DFT results

Task: estimate the DFT-LDA result for the (110) surface of Heusler NbCo2Al (space group Fm-3m) (8.3 Å film).
Answer: computed energy band gap 0.00 eV

Q: What does r2SCAN meta-GGA give for Zr2FePtSbAs (space group Cc) (remark: doubtful)?
A: The me* is 2.87 mₑ.

Q: What does r2SCAN meta-GGA give for a Pt atom occupying a Ni lattice site (site 3 of 5) in Mn₂Fe₃Ni₇ (space group F222) (14.3% Pt)?
A: The unit cell dimension a is 5.057 Å, the lattice parameter b is 7.422 Å, the c lattice constant is 15.26 Å, the doped-site bond distance d_avg, averaged over the 12 nearest neighbours is 2.590 Å and the relative change in mean atomic volume is 4.379 %.

Q: What does optB88-vdW give for Ir substituting for Sn (6-fold site) in Sn3O4 (space group P21/c) (1 in 12) (remark: doubtful: it includes the strain energy of another functional's geometry)?
A: The substitution energy is 2.68 eV.

Q: What does HISS give for the Mg₂Sc₃Pd₄(101̄0) surface (space group P3̄m1) (7.9 Å film)?
A: The workfunction is 3.51 eV.

Q: What does HSEsol give for the Zr₄WZn₃(110) surface (space group P4/mmm) (11.8 Å film)?
A: The workfunction is 4.31 eV.

Q: What does rVV10 give for a Fe atom occupying a Mo lattice site in ZrWMo₂S₈ (space group P6̄m2) (1 in 6)?
A: The N(E) within ~0.4 eV of EF is 0.274 states/eV per atom, the spin polarization near EF is 26.35 %, the total spin magnetic moment of the cell is 1.937 μ_B and the largest atomic spin magnetic moment is 1.256 μ_B.

Task: estimate the r²SCAN+SOC result for Li substituting for Zn in BaMgZn2Ga2 (space group P-3m1) (1 in 18).
Answer: substitution energy 0.14 eV

Task: estimate the r2SCAN meta-GGA result for a neutral La monovacancy in La₂AgCu₄Ge₃ (space group P4̄m2) (30-atom cell, from the pure elements) (remark: doubtful).
Answer: ΔEf 4.50 eV

Task: estimate the HISS result for HfTa₂Nb₃C₆ (space group P3m1).
Answer: N(E) within ~0.4 eV of EF 0.258 states/eV per atom

Task: estimate the DFT (PBEsol) result for a neutral Sr monovacancy (site 3 of 3) in Sr₆Sn₂O (space group P2₁/c) (36-atom cell) (remark: doubtful: the run may have ended in a false, metastable or unconverged electronic or spin state).
Answer: total spin magnetic moment of the cell 0.000 μ_B and largest atomic spin magnetic moment 0.030 μ_B

Q: What does r²SCAN+rVV10 give for MnPt₄Zn₃ (space group Pmmm)?
A: The net magnetization is 0.57 μ_B/atom.